{"compound": "Sr6Pb2SO", "space_group": "Fm-3m, No. 225", "method": "GGA-PBEsol", "remark": "doubtful: the cell and its end members may not have kept one structure", "excess enthalpy over a mechanical mixture of Pm-3m Sr3PbO and Pm-3m Sr3PbS [meV atom⁻¹]": -3.533}